First-principles data

At the r2SCAN meta-GGA level, CoNiSi4 (space group R-3m, rhombohedral) (under uniaxial strain of -2.4% in the [0001] direction) shows an average DOS within approximately ±0.4 eV of the Fermi level of 0.187 states/eV per atom.
According to TPSS, CaLaAuSi3 (space group Amm2, orthorhombic) ((001)-plane biaxial strain: -2.25%) has an average DOS within approximately ±0.4 eV of the Fermi level of 0.414 states/eV per atom.
According to GGA-PBEsol, Hf2Zr5N7 (space group C2/m, monoclinic) ((010)-plane biaxial strain: -1.2%) has an average DOS within approximately ±0.4 eV of the Fermi level of 0.308 states/eV per atom, an energy difference ΔE with respect to the unstrained lattice of 5.809 meV/atom and an average in-plane stress (tensile positive) of -6.611 GPa.
At the vdW-DF2 level, W2SO9 (space group Cmmm) (remark: doubtful) shows an average DOS within approximately ±0.4 eV of the Fermi level of 0.156 states/eV per atom.
According to r2SCAN meta-GGA, HfSi3C2Ge2 (space group P3m1, trigonal) has an average DOS within approximately ±0.4 eV of the Fermi level of 0.237 states/eV per atom.
At the rev-vdW-DF2 level, Pt4S3Se5 (space group P3m1, trigonal) (+3% shear deformation between [0001] and [1-100]) shows an average DOS within approximately ±0.4 eV of the Fermi level of 0.220 states/eV per atom, an energy difference ΔE with respect to the unstrained lattice of 1.812 meV/atom and a shear stress of 0.961 GPa.
According to revPBE, CrTiCN (space group Cm, monoclinic) (under uniaxial strain of +1.2% in the [010] direction) has an average DOS within approximately ±0.4 eV of the Fermi level of 0.271 states/eV per atom and a largest local magnetic moment (spin contribution) of 1.920 μB.
According to RPBE, Sn2GeSi (space group Cm, monoclinic) (under uniaxial strain of +1.6% in the [100] direction) has an average DOS within approximately ±0.4 eV of the Fermi level of 0.068 states/eV per atom.
According to GFN1-xTB (tight binding), NbTi3O8 (space group P63mc, hexagonal) has an average DOS within approximately ±0.4 eV of the Fermi level of 0.404 states/eV per atom and an energy relative to the C2/m phase of 136.5 meV/atom.
According to GGA-PBEsol, HfTaMoC3 (space group P-3m1, trigonal) (under uniaxial strain of -2.25% in the [11-20] direction) has an average DOS within approximately ±0.4 eV of the Fermi level of 0.340 states/eV per atom, an energy difference ΔE with respect to the unstrained lattice of 9.066 meV/atom and an axial stress under uniaxial loading (tensile positive) of -11.05 GPa.
According to r2SCAN meta-GGA, Hf4Co7Ge6 (space group Im-3m) (+2.4% biaxial strain in the (110) plane) (remark: doubtful: the average over energy may be far from the value at the Fermi level itself, and can even change the other way) has an average DOS within approximately ±0.4 eV of the Fermi level of 0.418 states/eV per atom.
According to GGA-PBEsol, RuCuAl2 (space group Amm2) (-1% biaxial strain in the (001) plane) has an average DOS within approximately ±0.4 eV of the Fermi level of 0.336 states/eV per atom, an energy difference ΔE with respect to the unstrained lattice of 1.901 meV/atom and an average in-plane stress (tensile positive) of -2.190 GPa.
At the WC level, Ti3MoS7Se (space group P3m1, trigonal) (under uniaxial strain of +1.2% in the [11-20] direction) (remark: doubtful) shows an average DOS within approximately ±0.4 eV of the Fermi level of 0.335 states/eV per atom.
According to GGA-PBE, HfZrTi2Ir4Si4 (space group Pm, monoclinic) (+1.5% shear deformation between [100] and [010]) has an average DOS within approximately ±0.4 eV of the Fermi level of 0.602 states/eV per atom, an energy difference ΔE with respect to the unstrained lattice of 1.202 meV/atom and a shear stress of 1.674 GPa.
At the GGA-PBEsol level, InNbC2 (space group P3m1, trigonal) (P3m1-type order, 38% pairs of dissimilar atoms) shows an average DOS within approximately ±0.4 eV of the Fermi level of 0.178 states/eV per atom and an energy relative to the P63mc ordering of 40.44 meV/atom.
At the GGA-PBEsol level, TiMo2SiC4 (space group P3m1, trigonal) (P3m1-type order, 40% pairs of dissimilar atoms) shows an average DOS within approximately ±0.4 eV of the Fermi level of 0.592 states/eV per atom and an E − E(P3m1 order, 20% unlike pairs) of 35.49 meV/atom.